DFT results

| crystal | system | theory | remark | effective number of nearest neighbors around Ba | largest barium shift from the ideal position [angstrom] | average Ti bond length [angstrom] | min. Ti bond length [angstrom] | effective number of nearest neighbors around Ti | largest titanium shift from the ideal position [angstrom] |
|---|---|---|---|---|---|---|---|---|---|
| perovskite SrTiO3 with 4 Ba for Sr in 8 formula units | one quasi-random cell, (001) film at -2% biaxial strain, space group P42mc | r2SCAN+rVV10 | not checked against measurements; for one orientation of the dopants | 11.9 | 0.11 | 1.931 | 1.840 | 5.4 | 0.18 |